Calculated properties

triclinic C$_{16}$H$_{22}$N$_8$NiO$_{10}$ [P-1] / r2SCAN+rVV10 / electron density of states mass 7.7 m_e / effective density of conduction states at 300 K 5.4e+20 per cm³ / distance to the next conduction band of its spin 0.07 eV / distance to the conduction bottom of the other spin 0.00 eV / hole density of states mass 13 m_e / effective density of valence states at 300 K 1.1e+21 per cm³